Computed values

Formula, Symmetry, System, Theory, Result
VPtSi (vanadium platinum silicide), F-43m, -, MACE-MPA-0 (machine-learned potential), volume 16 Å³ per atom
rock-salt niobium monocarbide, -, +0.8% biaxial strain in the (001) plane, MEAM (force field), "energy relative to the unstrained cell 2.676 meV/atom; mean in-plane stress, positive in tension 4.446 GPa"